DFT results

Within PBEsol, lime (CaO) is found to have a calculated band gap of 3.55 eV. Experimentally, it has a band gap of 6.9 eV (direct, optical).
Na in Fm-3m was studied in PBEsol, where its calculated band gap equals 0.00 eV. Experiment gives Na (phase not stated) a band gap of 0 eV (a metal, no gap).
TiOS in No. 198 (at the lattice parameters of ZrOS) was studied in HSE06, where its calculated band gap equals 2.53 eV.
fcc Al (biaxial ε∥ = +0.75%, (001) plane) was studied in PBE+D4, where its calculated band gap equals 0.00 eV. Experimentally, unstrained Al (Fm-3m) has a band gap of 0 eV (a metal, no gap).